{"formula": "K2MgSSe3Zr", "sg": "P1", "xc": "PET-OMat-S (machine-learned potential)", "transverse elastic wave velocity in the polycrystal [km/s]": 2.490, "Debye temperature derived from elastic moduli [K]": 277.9}
{"formula": "Co3FeSc2", "sg": "R-3m", "xc": "r2SCAN meta-GGA", "transverse elastic wave velocity in the polycrystal [km/s]": 2.562, "Debye temperature derived from elastic moduli [K]": 357.2}
{"formula": "La2O6SnSr", "sg": "R-3", "case": "in the unit cell of CaLa2SnO6", "xc": "DSH", "computed smallest direct gap [eV]": 7.498}
{"formula": "S2W", "sg": "R-3m", "xc": "r2SCAN+D3(BJ)", "mass per unit volume [g/cm3]": 7.662, "average nearest-neighbour interatomic distance [Å]": 2.416, "cell parameter a [Å]": 3.203, "c lattice constant [Å]": 18.15, "average W-site bond length (6 nearest neighbors) [Å]": 2.416, "experiment": "S2W (hexagonal, P63/mmc): density = 7.5 g/cm³ (298 K)"}
{"formula": "Ir4La2NOSi4", "sg": "P4/mmm", "xc": "MACE-MPA-0 (machine-learned potential)", "bulk modulus K [GPa]": 177}
{"formula": "Ag2Ba2HfSSe4", "sg": "Cm", "xc": "DFT (PBEsol)", "mass per unit volume [g/cm3]": 6.725, "average nearest-neighbour interatomic distance [Å]": 2.720, "cell parameter a [Å]": 13.22, "b-axis length [Å]": 4.047, "c lattice constant [Å]": 10.74, "lattice angle β of the conventional cell [deg]": 119.1}
{"formula": "CO2", "sg": "Pnma", "case": "P = 1 GPa", "xc": "r2SCAN+D3(BJ)", "computed band gap [eV]": 7.4}
{"formula": "Br2Pb3S2", "sg": "C2/m", "xc": "DD-PBE0", "computed smallest direct gap [eV]": 1.907}